Computed values

With rev-vdW-DF2, we obtain for the Rh(C2H5)(CO)2 adsorbate on Rh(111) (remark: this method missed its lab check) a ΔE_form (ref. Rh(s), CH4(g), H2O(g), H2(g)) of 3.34 eV.
Calculations on a near-interfacial dangling bond on a C atom that replaces a top-layer Si and bonds to three other C atoms in SiO2-covered polar-face 4H-SiC (model 4) (at a depth of 1.1 Å in 4H-SiC, measured from interface 1 between its Si face (0001) and SiO2) with HISS (remark: one site in one model; one charge is only metastable; the same calculation in HSE06 failed its lab check) yield a 0/-1 CTL referenced to the 4H-SiC VBM of 3.95 eV.
Calculations on wz-GaN with a cation-site Lu concentration of 41.7% (no applied stress, one SQS realization with cell contents Ga28Lu20N48) with r²SCAN+rVV10 (remark: not checked against measurements) yield an a-axis lattice parameter of 3.405 Å and a unit-cell dimension along the c axis of 5.282 Å.
Calculations on a La substitutional on As in alpha-As2Se3 (4e position, CN = 3 (Se), average neighbour distance 2.42 Å) with r²SCAN+rVV10 with HSE06 band edges (remark: less sure for a partly filled d or f shell) yield a (2+/0) level relative to the valence band maximum of 0.36 eV and a (2+/0) level's depth below the conduction band minimum of 1.64 eV.
With rev-vdW-DF2, we obtain for MoO(acac) on Mo(321) (acac: acetylacetonate) a shortest bond from adsorbate Mo to surface Mo of 2.56 Å, a minimum adsorbate–surface C–Mo distance of 2.46 Å, a minimum adsorbate–surface O–Mo distance of 2.04 Å, a longest Mo-C bond length in the adsorbate of 2.52 Å, a longest intra-adsorbate C-C bond length of 1.51 Å and a longest C-O bond length in the adsorbate of 1.46 Å.
Calculations on a Sc substitutional on Si in zinc-blende CSi (defects of charge -1 at 1 × 10²⁰ cm⁻³, no scattering by free electrons or holes) with r²SCAN + T-matrix and Boltzmann transport (remark: this method missed its lab check on dopants that give free carriers; may not be converged in the phonon mesh) yield a LTC at room temperature with the defect modelled solely by its mass difference ΔM of 385 W/m-K.
Calculations on FeB-type HfSi (lattice constants b < c < a) with r²SCAN + Boltzmann transport with electron-phonon scattering (remark: this method missed its lab check) yield a phonon-limited electrical resistivity along a at 295 K of 18.4 μΩ cm, a phonon-limited electrical resistivity along b at 295 K of 16.9 μΩ cm, a phonon-limited electrical resistivity along c at 295 K of 18.3 μΩ cm, a phonon-limited resistivity 3/Tr(σ) at 295 K of 17.8 μΩ cm and an electron mean free path at 295 K, ρλ/ρ_ph of 17.8 nm.
Calculations on a C atom (bonded to H and 2 C, and to Ru of the surface; one of 4 alike) of intact adsorbed benzaldehyde on Ru(0001), with a quarter layer of O in hcp hollows (2×2) (coverage 0.99 per nm²) with r²SCAN on r²SCAN+rVV10 geometries (remark: a bond of the surface opens) yield a Bader effective charge of carbon in the ground state of -0.11 e, a C Bader charge (core-hole state, incl. hole charge) of -1.21 e, a number of electrons gained by the adsorbate on core-hole formation from Bader analysis, which overestimates the charge transfer of 0.87 and a CLS_max − CLS_min for C 1s over like atoms (initial state) of 0.64 eV.
With HSE06 hybrid DFT, we obtain for an O vacancy adjacent to a C substitutional on O in hexagonal La2O3 (in the lowest-energy configuration along its migration path) (remark: a rival form or path lies close; not checked against measurements) a relaxation volume in charge state 0 of 9.9 Å3.
With DFT-LDA, we obtain for monoclinic (P21/c) Hf0.5Zr0.5O2 with Mg on 3.12% of the cation sites and compensating vacancies on 1.56% of the O sites (stress-free, one quasi-random Zr16Hf15MgO63 cell) a ⟨ε^S⟩, static relative permittivity of 18.1, a minimum principal static dielectric constant (clamped, constant strain) of 15.0, a middle eigenvalue of the static dielectric tensor at fixed strain of 18.9 and a highest principal static relative permittivity at constant strain of 20.5.
With scalar-relativistic r²SCAN, we obtain for an isolated neutral Fe–Fe atom pair (pair energy minus the sum of the isolated-atom energies, lowest state found) (remark: not checked against measurements) a pair potential V(r) at r = 0.6 Å of 559.9 eV, a pair potential V(r) at r = 0.7 Å of 301.4 eV, a pair potential V(r) at r = 0.8 Å of 171.0 eV, a pair potential V(r) at r = 0.9 Å of 98.42 eV, a pair potential V(r) at r = 1 Å of 55.74 eV and a pair potential V(r) at r = 1.1 Å of 30.90 eV.
With transition-state theory on HSE06-D3(BJ)//r²SCAN+rVV10, we obtain for the reaction SiH2* → SiH* + H* (decomposition of an adsorbed fragment; the group's H moves to a surface Si atom that is bonded to its site) bridging neighbouring atoms of two dimers in one row (Si and Si) on Si(001)-(2×1) with no spectator adsorbates around the reaction site (A = 2.36 nm² per surface cell) (remark: r2SCAN+rVV10 missed its lab check on barriers; the reference surface relaxed to a lower form) a log10 of the rate coefficient for crossing the barrier, in s⁻¹, at 400 °C of 5.0, a log10 of the rate coefficient for crossing the barrier, in s⁻¹, at 600 °C of 6.9, a log10 of the rate coefficient for crossing the barrier, in s⁻¹, at 800 °C of 8.1 and a log10 of the rate coefficient for crossing the barrier, in s⁻¹, at 1000 °C of 8.9.
With PBE0-D3(BJ)//ωB97X-D3(BJ), we obtain for the gas-phase dissociative electron attachment e⁻ + AsH(OMe) → AsH + OCH3⁻ (remark: not checked against measurements) a thermodynamic energy threshold E_thr at 0 K of 1.29 eV.
With r²SCAN+rVV10, we obtain for Br-substituted a-HfO2, 6.7 of the initial 6.7 OH per nm² exchanged for Br (surface area of 1.20 nm² per cell) (remark: a rebuilt layer, which a real surface needn't reach; one patch of a glass that a learned potential made) a back-bond scission count per cell of 1.
With r2SCAN meta-GGA, we obtain for a Co substitutional on Si in RuSi (Pm-3m, cubic) (remark: not checked against measurements) a relative formation energy of Co (most stable site = 0) under extreme Ru-rich conditions, at which a native defect forms at no energy cost of 0.88 eV, a relative formation energy of Co (most stable site = 0) under extreme Si-rich conditions, at which a native defect forms at no energy cost of 2.34 eV and a defect formation energy relative to the lowest-energy Co site, with chemical potentials halfway between their extremes of 1.61 eV.
With binary-encounter-Bethe (BEB) theory on Hartree-Fock orbitals with an ωB97M-V threshold, we obtain for gaseous Y(OH) (name: hydroxoyttrium) (remark: not checked against measurements; Hartree-Fock's electronic state may differ from DFT's) a peak value of the total electron ionisation cross-section Q_ion of 7.88 Å² and a position of the maximum in the electron ionisation cross-section of 48 eV.
With ωB97M-V/SMD//B3LYP-D4, we obtain for cleavage of the Si–O bond in Si(OSiH3)2(CH3)-OSiH3, a molecular model of low-k organosilicate glass, by aqueous HCl (3 more waters included explicitly, 1 mol dm⁻³ etchant with its components already associated, proceeds directly with no adduct) (remark: this method missed its lab check) a largest free energy barrier at 25 °C measured from the reactants or any preceding minimum of 88.5 kJ/mol and a log10(k_Eyring/s⁻¹) per bond at 25 °C with 1 mol/L pre-associated etchant of -2.7.
With HSE06 on r²SCAN geometries, we obtain for an O vacancy (charge +1; the missing O was bonded to 3 In and 1 Zn; nearest metals Zn at 1.7 Å, In at 2.1 Å, In at 2.4 Å, In at 2.7 Å and In at 3.4 Å) in amorphous multicomponent oxide with In, Ga and Zn cations in a mole ratio of 3:1:2 (remark: not checked against measurements; a learned potential made the glass; it may ionize in a larger cell; this form is never the stable one in HSE06) an overall ESR hyperfine broadening from In, Ga and H nuclei (standard deviation σ) of 360.3 mT, a standard deviation of the full EPR spectrum due to In, Ga and H hyperfine splittings excluding the largest-contributing nucleus of 22.9 mT and a normalized participation ratio of the spin density (~170-atom cell) of 0.045.
Calculations on Ca3Rh8B6 (Fmmm) (r2SCAN structure, axes a < b < c) with r²SCAN + Boltzmann transport with a constant mean free path (remark: not checked against measurements) yield a Δρ_⊥/ρ_0 (orbital, averaged over three axes, Bλ = 100 T·nm) of 2.3 %, a Δρ_⊥/ρ_0 (orbital, averaged over three axes, Bλ = 1000 T·nm) of 63 %, an orbital Δρ/ρ (B ∥ I, three-axis average, Bℓ = 100 T nm) of 0.53 % and an orbital Δρ/ρ (B ∥ I, three-axis average, Bℓ = 1000 T nm) of 9.9 %.
With r²SCAN+rVV10, we obtain for the reaction O-H* + Hf(OtBu)4 → O-Hf(OtBu)3* + tBuOH (Hf(OtBu)4 = tetrakis(tert-butoxo)hafnium) at a full inhibitor layer of (dimethylamino)trimethylsilane (bound by SiMe3(NMe2) + H* → SiC3H9* + C2H7N; 2.8 per nm²), less one molecule per cell, on OH-terminated amorphous SiO2 (4.1 OH nm⁻²) (A = 1.45 nm² per cell) (remark: one patch of a glass that a learned potential made; the slab has a lower form) a shorter active H-O distance in the transition state of 1.14 Å, a TS H···O distance, longer reacting contact of 1.30 Å, a shorter active Hf-O distance in the transition state of 2.12 Å and a TS Hf···O distance, longer reacting contact of 2.41 Å.
With CCSD(T)//PBE0-D3(BJ), we obtain for the gas-phase reaction GeCl3(NHiPr) → GeHCl3 + HN=CMe2 (remark: not checked against measurements) a ΔrH(298 K) of 104.2 kJ/mol.
With r²SCAN ΔSCF on r²SCAN+rVV10 geometries, we obtain for an N atom (bonded to N and O) of gaseous nitrous oxide (N2O) (isolated molecule) a binding energy E_b of the nitrogen 1s level with respect to the vacuum level on a scale anchored to one measured peak of 412.60 eV, a XPS chemical shift of N 1s vs. N bonded to 3 H in NH3(g) of 7.08 eV, an initial-state component of the N 1s binding energy shift with respect to N coordinated by 3 H atoms in gaseous NH3 of 6.80 eV and a final-state term of ΔBE(N 1s) vs. gas-phase NH3 (reference N bonded to 3 H) of 0.28 eV.
Calculations on a two-atom system of uncharged Li and Ar in free space (lowest electronic state found, interaction energy divided by the bare nuclear Coulomb repulsion) with scalar-relativistic r²SCAN (remark: not checked against measurements) yield a Coulomb screening function at an internuclear distance of 1.2 Å of 0.0186, a Coulomb screening function at an internuclear distance of 1.3 Å of 0.0135, a Coulomb screening function at an internuclear distance of 1.4 Å of 0.00972, a Coulomb screening function at an internuclear distance of 1.5 Å of 0.00694, a Coulomb screening function at an internuclear distance of 1.6 Å of 0.00494 and a Coulomb screening function at an internuclear distance of 1.8 Å of 0.00253.
Calculations on RhSi(001)-Si (MnP prototype), flat clean surface (termination with the outermost layer 0.93 Å above the (Rh) layer beneath it, primitive surface unit cell) with r²SCAN + Boltzmann transport (remark: this method missed its lab check on pure metals) yield a diffuse scattering fraction 1 - p (0 for specular scattering) of 0.241, a resistivity size-effect coefficient per surface, Δρ × t, thick-film limit, average over current directions of 33.83 μΩ cm nm, a dρ/d(1/t) per surface in the thick-film limit, J ∥ [010] of 3.96 μΩ cm nm, a dρ/d(1/t) per surface in the thick-film limit, J ∥ [100] of 63.73 μΩ cm nm, a fraction of drift momentum lost in electron scattering, 1 - p, before relaxation (0 if specular) of 0.330 and a (ρ − ρ_bulk)·d per surface of a thick film in the fully diffuse limit of 140.52 μΩ cm nm.